Simulation summary

We ran ωB97X-D3(BJ) on gaseous FNO2⁺ (doublet, in loosely held pieces, cation of: nitryl fluoride) and found that its harmonic frequency 1 of 6 (lowest to highest) is 82 cm^-1, its harmonic frequency 2 of 6 (lowest to highest) is 115 cm^-1, its harmonic frequency 3 of 6 (lowest to highest) is 659 cm^-1, its harmonic frequency 4 of 6 (lowest to highest) is 671 cm^-1, its harmonic frequency 5 of 6 (lowest to highest) is 1502 cm^-1 and its harmonic frequency 6 of 6 (lowest to highest) is 2506 cm^-1.
We ran PBE0-D3(BJ) on gaseous Si(OH)2 and found that its electric dipole moment is 1.78 D, its ε_HOMO is -7.18 eV, its calculated ε_LUMO − ε_HOMO is 5.95 eV, its ZPVE is 74.1 kJ mol⁻¹, its standard molar entropy S°_m(298 K) is 270 J/(mol K) and its strongest infrared absorption peak, harmonic wavenumber is 847 cm^-1.
When the first intermediate in the aqueous cleavage of the Si-O bond of Si(OH)2F-OSiH3 (a cluster model of SiO2) by water (helped by H2PO4⁻) (3 further explicit waters, etchant at 1 mol/L, associative path; at this point: adduct) is calculated with ωB97M-V/SMD//B3LYP-D4, the Si-O Wiberg bond order (bond to the leaving group) is 0.69, the IAO-derived charge of the silicon center is 1.92 e and the leaving O atom charge (IAO) is -1.02 e.
When the asymmetric 43.2° grain boundary (5 -8 4)/(-10 -2 1) (Σ35) in L12 Ni3Si is calculated with r2SCAN (remark: not checked against measurements; may depend on the cell's size), the GBE is 1.52 J/m².
When RuO4 adsorbed on a full inhibitor layer of acetylacetone (enol) (bound by Hacac + NH2* → C5H7O2* + NH3; 3.4 per nm²) on amorphous Si3N4 with 4.3×10¹⁴ cm⁻² NH2 and 4.3×10¹⁴ cm⁻² NH (1.16 nm² supercell) is calculated with transition-state theory on r²SCAN+rVV10 (remark: not checked against measurements; one patch of a glass that a learned potential made; the slab has a lower form; with estimated vibrations), the Arrhenius activation energy Ea,des for desorption of the intact molecule, T = 250 °C is 0.38 eV, the log10 of the attempt frequency for molecular desorption in s⁻¹ at 250 °C is 15.4, the decadic logarithm of the molecular desorption rate constant in s⁻¹ at 150 °C is 10.9, the decadic logarithm of the molecular desorption rate constant in s⁻¹ at 250 °C is 11.8 and the decadic logarithm of the molecular desorption rate constant in s⁻¹ at 350 °C is 12.4.
When perovskite BaTiO3 with 4 Hf for Ti in 8 formula units (one quasi-random cell, stress-free, space group Cc, pseudocubic axes a ≤ b ≤ c, single domain at 0 K and fixed strain) is calculated with LDA (remark: the same calculation in r2SCAN+rVV10 missed its lab check; the cell is polar, so this may be a frozen ferroelectric's response), the c-axis relative permittivity between −1 and +1 MV/cm is 57.5, the P(1 MV/cm) − P(0) along c in the stiffer sense is 4.70 μC cm⁻², the capacitive energy density on charging to 1 MV/cm along +c or −c, whichever is dielectrically stiffer is 2.26 J/cm³, the polarization change ΔP from 0 to 1 MV/cm along the softer of the ±c directions is 5.30 μC cm⁻² and the electrostatic energy density stored under a field of 1 MV/cm applied in the softer sense of the c axis is 2.64 J/cm³.
We ran DD-r²SCAN on the Si-H pair (Si_{Zr}–H_{i}) in baddeleyite (zirconium(IV) oxide) (global-minimum configuration found for each charge state) (remark: not checked against measurements) and found that its transition level (+1/−1) above Ev is 3.91 eV, its linear pressure coefficient of ε(+1/-1) − E_VBM is 18 meV/GPa and its pressure coefficient of the depth of the (+1/-1) charge transition level below the conduction band edge is -16 meV/GPa.
When an O atom (bonded to 4 In; 3.07 Å from the defect) at interstitial H (charge -1; as a hydroxyl; nearest metals In at 2.6 Å, In at 2.7 Å, In at 2.8 Å, In at 2.8 Å and Zn at 3.1 Å) in amorphous indium gallium zinc oxide with an atomic ratio of In:Ga:Zn = 4:2:3 is calculated with HSE06 on r²SCAN geometries (remark: such values missed their lab check; a learned potential made the glass; it may ionize in a larger cell; metals trap two of the electrons, and in HSE06 such forms are almost never as stable as charge +1; includes a lasting rearrangement of the glass), the ¹⁷O QCC (C_Q) is 2.11 MHz.
When Cl on O's site in amorphous InGaZnO4 (cooled at 3 K/ps) (at an O site originally bonded to Zn at 2.02 Å, In at 2.07 Å, Zn at 2.10 Å, In at 2.12 Å, Fermi level at the conduction band minimum, against ½Cl2 and ½O2) is calculated with HISS (remark: a learned potential made the glass; not checked against measurements; one site in one model; the ion has left its site, so it's more like an interstitial near a neutral vacancy; includes a lasting rearrangement of the glass), the E^f (q = -1) is 3.20 eV.
When the gas-phase dissociative ionization e⁻ + SiH3(StBu) → SiH2(StBu) + H⁺ + 2 e⁻ is calculated with ωB97M-V//ωB97X-D3(BJ) (remark: not checked against measurements), the 0 K thermochemical limit for the reaction is 17.26 eV.
When one tin atom on an unsupported InSe monolayer with one selenium vacancy on the upper side is calculated with RPBE on r²SCAN+rVV10 geometries (remark: not checked against measurements; a trap on the path costs more to leave; assumes that the spin changes freely), the crossing barrier from the upper face to the lower face, with the landed adatom as initial state is 1.97 eV and the penetration barrier from below, relative to the landing site is 2.15 eV.
We ran r²SCAN+rVV10 on AlMe3 adsorbed on fluorinated monoclinic HfO2(-111), with 18.3 F per nm² (molecular adsorption, coverage 0.76 nm⁻²) (remark: partly dissociated, with a bond stretched by over 18%; the surface is metastable, as it has a lower form; at best metastable, as a reacted form is lower in r2SCAN+rVV10; a bond of the surface opens) and found that its energy cost of deforming the surface to its adsorbed geometry is 1.99 eV, its molecular deformation energy on adsorption is 3.04 eV, its adsorbate-slab interaction energy, excluding deformation energies is -5.97 eV and its ΔEc,nl on adsorption (nonlocal dispersion term) is -0.43 eV.
We ran PBEsol on BaCu4As2 [R-3m] (cell and coordinates from the r²SCAN meta-GGA) and found that its vF (Fermi-surface average) is 5.31 ×10⁵ m/s.
We ran HSE06 on polar o-ZrO2 co-doped on the cation sublattice with Sc (6.25%) and Ta (6.25%) (at zero stress, single quasirandom Zr28Sc2Ta2O64 supercell without domain walls, tensor axes: 1 long axis, 3 along P (P = 0 in fluorite)) (remark: not checked against measurements) and found that its stress-form piezoelectric constant (e33) is -1.43 C/m², its stress-form piezoelectric constant (e31) is -2.24 C/m², its stress-form piezoelectric constant (e32) is -1.81 C/m², its stress-form piezoelectric constant (e15) is -0.37 C/m² and its stress-form piezoelectric constant (e24) is 0.64 C/m².
We ran r2SCAN on an O vacancy near the SiO2/Si3N4 interface (interface 1, depth 0.2 Å into a-Si3N4, 2 silicon neighbors) (remark: one site in one model; the defect moves or rebonds away from this site; not converged with the cell's size; the same calculation in HSE06 missed its lab check) and found that its effective correlation energy U (negative for negative-U behavior), charge state +1 is -1.02 eV.
We ran rev-vdW-DF2 on a bilayer of MoSSe (S-Mo-Se from the bottom) in AbA CaC stacking (stacking sequence read from the bottom up, capital letters denote anions) (remark: not checked against measurements) and found that its electrostatic potential difference (vacuum above minus vacuum below) is 1438.0 mV, its interlayer shear frequency ωS in the rigid-layer model is 18.4 cm^-1 and its interlayer breathing mode frequency in the rigid-layer approximation is 32.7 cm^-1.
When surface decomposition of SiBr3I* to SiBr2I* + Br* on the Si termination of tetragonal-phase MoSi2(112) is calculated with r²SCAN+rVV10//rev-vdW-DF2 (remark: the same calculation in rev-vdW-DF2 missed its lab check; an adsorbate has partly split), the activation energy from the adsorbed reactant is 0.15 eV.
When interstitial O in BN [F-43m] (charge -2, no free-carrier scattering, 1e20 defects/cm³) is calculated with PBEsol (partly with r²SCAN force constants) + T-matrix and Boltzmann transport (remark: the same calculation in r2SCAN missed its lab check on dopants that give free carriers; the defect's scattering is probably a little low), the lattice thermal conductivity at 300 K with a boundary scattering length of 20 nm is 46.8 W/mK, the lattice thermal conductivity at 300 K with a boundary scattering length of 100 nm is 95.7 W/mK and the lattice thermal conductivity at 300 K with a boundary scattering length of 1000 nm is 167 W/mK.
When w-GaN with Be at 18.8% of the metal sites and charge-balancing vacancies at 6.25% of the N sites (zero stress, one Ga39Be9N45 SQS supercell, best unconstrained minimum-energy path found for switching 48 f.u.) is calculated with PBEsol (remark: not checked against measurements), the ferroelectric switching energy barrier is 95.8 meV per formula unit.
When an acetylacetonate (acac) adlayer on Co/Si-terminated CoSi(100) (1.56 nm² cell, acac: acetylacetonate) is calculated with r²SCAN+rVV10//rev-vdW-DF2 (remark: not checked against measurements; the slab's lower magnetic state isn't used), the adsorbate formation energy, averaged over all adsorbates at 0.6/nm², with respect to CH4(g), H2O(g) and H2(g) is 4.07 eV, the adsorbate formation energy, averaged over all adsorbates at 1.3/nm², with respect to CH4(g), H2O(g) and H2(g) is 4.02 eV, the adsorbate formation energy, averaged over all adsorbates at 1.9/nm², with respect to CH4(g), H2O(g) and H2(g) is 4.15 eV, the adsorbate formation energy, averaged over all adsorbates at 2.6/nm², with respect to CH4(g), H2O(g) and H2(g) is 4.33 eV, the adsorbate formation energy, averaged over all adsorbates at 3.2/nm², with respect to CH4(g), H2O(g) and H2(g) is 4.55 eV and the adsorbate formation energy, averaged over all adsorbates at 3.8/nm², with respect to CH4(g), H2O(g) and H2(g) is 5.02 eV.
We ran r²SCAN-D4/SMD//B3LYP-D4 on the aqueous-phase H2SO5 oxidation of the Si(SiH3)2(OH)-SiH3 cluster model of Si at its Si-Si bond (1 mol dm⁻³ preassociated etchant, 3 further water molecules treated explicitly, oxidation in more than one elementary step) (remark: this method missed its lab check) and found that its Gibbs free energy of the reactant complex relative to the separated reactants at 25 °C is 12.8 kJ mol⁻¹, its activation free energy ΔG‡ from the isolated reactants to TS1 at 25 °C (H transfer with formation of the Si-O bond) is 70.0 kJ mol⁻¹, its free energy of the adduct intermediate relative to the isolated reactants at 25 °C is 65.9 kJ mol⁻¹, its G(TS2) − G(separated reactants) for Si–O bond making, Si–Si and O–O bond breaking and H transfer at 25 °C is 69.4 kJ mol⁻¹ and its ΔG of the product complex vs. separated reactants (25 °C) is -491.6 kJ mol⁻¹.
When Ti substituting for Sn in rutile tin(IV) oxide [P42/mnm] is calculated with DD-RSH-CAM (remark: the carriers may be the host's own; a charge may not be stable; this method missed its lab check), the max. stable charge state q is 2 e.
We ran r2SCAN on Zn_{i} diffusion in beta-carborundum (path: the lowest for long-range travel, charge +2) (remark: not checked against measurements) and found that its diffusion barrier is 1.83 eV, its migration volume (positive if pressure raises the barrier) is 1.2 Å^3, its strain derivative of the migration barrier for biaxial strain in the (001) plane (tensile positive) is -24 meV/%, its minimum strain derivative of the migration barrier over orientations, uniaxial stress along [110] (tensile strain positive) is -54 meV/% and its highest change in migration barrier per unit tensile strain over all orientations, uniaxial stress along [110] is 29 meV/%.
We ran LC-ωPBE-D3(BJ)/SMD//B3LYP-D4 with no outer waters and a literature proton hydration energy on the loss of H⁺ from [Zn(C2H3N3)(H2O)5]²⁺ to form [Zn(C2H2N3)(H2O)5]⁺ in aqueous solution (ligand, in any protonation state: 1,2,4-triazole) (remark: the same calculation in ωB97M-V/SMD missed its lab check; the method's mean absolute error on like measurements is 4.1 log units) and found that its acid ionization constant (pK_a) at 25 °C is 9.6.